## SrGaF5 (space group I4/m)
r2SCAN results
Ga 4s electron count per atom (filled states): 0.4
centroid of the occupied Ga 4s PDOS (E_VBM = 0): -5.09 eV
Ga 4p electron count per atom (filled states): 0.5
centroid of the occupied Ga 4p PDOS (E_VBM = 0): -2.98 eV
F 2p electron count per atom (filled states): 5.7
centroid of the occupied F 2p PDOS (E_VBM = 0): -1.46 eV

## La2YAg3 (space group P4/mmm)
r2SCAN results
Ag 4d electron count per atom (filled states): 9.7
normalized first moment of the occupied Ag 4d projected density of states about E_F: -5.11 eV

## Mn2Te3O8 (space group C2/c)
r²SCAN+U results
O 2p electron count per atom (filled states): 5.1
centroid of the occupied O 2p PDOS (E_VBM = 0): -3.73 eV

## UNiRuPt (space group Pmmm)
r2SCAN results
Ru 4d electron count per atom (filled states): 7.2
normalized first moment of the occupied Ru 4d projected density of states about E_F: -2.77 eV
Pt 5d electron count per atom (filled states): 8.7
normalized first moment of the occupied Pt 5d projected density of states about E_F: -4.16 eV

## C12H13N3O5 (space group P-1)
r²SCAN+rVV10 results
C 2p electron count per atom (filled states): 2.8
centroid of the occupied C 2p PDOS (E_VBM = 0): -4.63 eV
H 1s electron count per atom (filled states): 0.6
centroid of the occupied H 1s PDOS (E_VBM = 0): -5.53 eV
O 2p electron count per atom (filled states): 4.6
centroid of the occupied O 2p PDOS (E_VBM = 0): -3.49 eV

## Rb2Al(IO3)6 (space group R-3)
r2SCAN results
Rb 4p electron count per atom (filled states): 6.0
normalized first moment of the occupied Rb 4p projected density of states about E_F: -8.02 eV
Al 3p electron count per atom (filled states): 0.7
normalized first moment of the occupied Al 3p projected density of states about E_F: -4.88 eV
I 5p electron count per atom (filled states): 2.2
normalized first moment of the occupied I 5p projected density of states about E_F: -5.05 eV

## SrRhSb (space group P2_1/c)
r²SCAN+rVV10 results
Rh 4d electron count per atom (filled states): 8.7
normalized first moment of the occupied Rh 4d projected density of states about E_F: -2.29 eV
Sb 5s electron count per atom (filled states): 1.7
normalized first moment of the occupied Sb 5s projected density of states about E_F: -9.95 eV
Sb 5p electron count per atom (filled states): 3.8
normalized first moment of the occupied Sb 5p projected density of states about E_F: -3.28 eV

## MnRuRh6 (space group P4/mmm)
r2SCAN results
Mn 3d electron count per atom (filled states): 5.5
normalized first moment of the occupied Mn 3d projected density of states about E_F: -2.95 eV
Ru 4d electron count per atom (filled states): 7.1
normalized first moment of the occupied Ru 4d projected density of states about E_F: -3.24 eV
Rh 4d electron count per atom (filled states): 8.2
normalized first moment of the occupied Rh 4d projected density of states about E_F: -3.09 eV

## CaRh2Sn2 (space group P4/nmm)
r2SCAN results
Rh 4d electron count per atom (filled states): 8.6
normalized first moment of the occupied Rh 4d projected density of states about E_F: -2.46 eV
Sn 5s electron count per atom (filled states): 1.4
normalized first moment of the occupied Sn 5s projected density of states about E_F: -7.93 eV
Sn 5p electron count per atom (filled states): 2.8
normalized first moment of the occupied Sn 5p projected density of states about E_F: -3.22 eV

## K2Ac2Hf3O10 (space group I4/mmm)
r2SCAN results
Hf 5d electron count per atom (filled states): 1.8
centroid of the occupied Hf 5d PDOS (E_VBM = 0): -2.68 eV
O 2p electron count per atom (filled states): 4.9
centroid of the occupied O 2p PDOS (E_VBM = 0): -1.69 eV

## hafnium lead carbide MAX phase
r2SCAN results
Hf 5d electron count per atom (filled states): 3.0
Pb 6s electron count per atom (filled states): 1.5
normalized first moment of the occupied Pb 6s projected density of states about E_F: -9.27 eV
Pb 6p electron count per atom (filled states): 2.7
normalized first moment of the occupied Pb 6p projected density of states about E_F: -3.25 eV
C 2p electron count per atom (filled states): 3.3

## Fe2Pd8Cu (space group C2/m)
r2SCAN results
Fe 3d electron count per atom (filled states): 6.3
normalized first moment of the occupied Fe 3d projected density of states about E_F: -3.99 eV
Pd 4d electron count per atom (filled states): 9.4
normalized first moment of the occupied Pd 4d projected density of states about E_F: -2.83 eV
Cu 3d electron count per atom (filled states): 9.8
normalized first moment of the occupied Cu 3d projected density of states about E_F: -2.11 eV

## FePaAsO5 (space group C2/c)
r²SCAN+U results
Fe 3d electron count per atom (filled states): 6.1
centroid of the occupied Fe 3d PDOS (E_VBM = 0): -3.39 eV
Pa 6d electron count per atom (filled states): 1.6
centroid of the occupied Pa 6d PDOS (E_VBM = 0): -4.49 eV
Pa 5f electron count per atom (filled states): 1.5
centroid of the occupied Pa 5f PDOS (E_VBM = 0): -3.01 eV

## RuGe2 (space group C2/m)
r2SCAN results
Ru 4d electron count per atom (filled states): 7.4
centroid of the occupied Ru 4d PDOS (E_VBM = 0): -2.70 eV
Ge 4s electron count per atom (filled states): 1.4
centroid of the occupied Ge 4s PDOS (E_VBM = 0): -8.71 eV
Ge 4p electron count per atom (filled states): 2.5
centroid of the occupied Ge 4p PDOS (E_VBM = 0): -4.01 eV

## NiRhCm2O6 (space group P2_1/c)
r²SCAN+U results
Ni 3d electron count per atom (filled states): 8.2
normalized first moment of the occupied Ni 3d projected density of states about E_F: -3.55 eV
Rh 4d electron count per atom (filled states): 7.1
normalized first moment of the occupied Rh 4d projected density of states about E_F: -3.17 eV
per-atom curium 6d orbital population (occupied states): 1.2
occupied Cm 6d band center relative to the Fermi level: -4.05 eV

## SrMnPoO6 (space group P312)
r2SCAN results
Mn 3d electron count per atom (filled states): 4.8
centroid of the occupied Mn 3d PDOS (E_VBM = 0): -2.76 eV
Po 6p electron count per atom (filled states): 1.3
centroid of the occupied Po 6p PDOS (E_VBM = 0): -4.62 eV
O 2p electron count per atom (filled states): 5.0
centroid of the occupied O 2p PDOS (E_VBM = 0): -2.12 eV

## LaIrSbO (space group P4/nmm)
r2SCAN results
Sb 5s electron count per atom (filled states): 1.6
normalized first moment of the occupied Sb 5s projected density of states about E_F: -10.61 eV
Sb 5p electron count per atom (filled states): 3.4
normalized first moment of the occupied Sb 5p projected density of states about E_F: -4.31 eV
O 2p electron count per atom (filled states): 4.7
normalized first moment of the occupied O 2p projected density of states about E_F: -4.62 eV

## Ni3Sn(PO4)4 (space group Pm)
r²SCAN+U results
Ni 3d electron count per atom (filled states): 8.1
normalized first moment of the occupied Ni 3d projected density of states about E_F: -3.03 eV
Sn 5s electron count per atom (filled states): 0.6
normalized first moment of the occupied Sn 5s projected density of states about E_F: -8.52 eV
Sn 5p electron count per atom (filled states): 0.9
normalized first moment of the occupied Sn 5p projected density of states about E_F: -5.98 eV

## Sr3Ni7N4 (space group Immm)
r2SCAN results
Ni 3d electron count per atom (filled states): 8.7
normalized first moment of the occupied Ni 3d projected density of states about E_F: -1.91 eV
N 2p electron count per atom (filled states): 4.5
normalized first moment of the occupied N 2p projected density of states about E_F: -5.05 eV

## Al2VO(BO3)2 (space group R32)
r²SCAN+U results
Al 3p electron count per atom (filled states): 0.7
centroid of the occupied Al 3p PDOS (E_VBM = 0): -6.12 eV
V 3d electron count per atom (filled states): 3.4
centroid of the occupied V 3d PDOS (E_VBM = 0): -0.89 eV
B 2p electron count per atom (filled states): 1.0
centroid of the occupied B 2p PDOS (E_VBM = 0): -7.51 eV

## Ba3Sr9Al4O16F4 (space group P422)
r2SCAN results
F 2p electron count per atom (filled states): 5.8
centroid of the occupied F 2p PDOS (E_VBM = 0): -4.61 eV

## Pt2AgSn (space group P4/mmm)
r2SCAN results
Sn 5p electron count per atom (filled states): 2.7
normalized first moment of the occupied Sn 5p projected density of states about E_F: -4.95 eV

## Sc5Co5Ga (space group Cmcm)
r2SCAN results
Ga 4p electron count per atom (filled states): 2.7
normalized first moment of the occupied Ga 4p projected density of states about E_F: -2.97 eV

## Hf3ZrGe2 (space group Fmm2)
r2SCAN results
Hf 5d electron count per atom (filled states): 3.1
normalized first moment of the occupied Hf 5d projected density of states about E_F: -1.61 eV
Zr 4d electron count per atom (filled states): 3.1
normalized first moment of the occupied Zr 4d projected density of states about E_F: -1.57 eV
Ge 4s electron count per atom (filled states): 1.3
normalized first moment of the occupied Ge 4s projected density of states about E_F: -9.10 eV